With r²SCAN shifted to the HSE06 gap, we obtain for DyCu2InO4 [P-3m1, #164] a no(589 nm) of 2.19 and a refractive index at 589 nm for light polarized along c of 2.01.
Calculations on LiCaN [Pnma, #62] with r2SCAN meta-GGA yield a C44 of 44.1 GPa, a C55 of 45.0 GPa and a C66 of 40.8 GPa.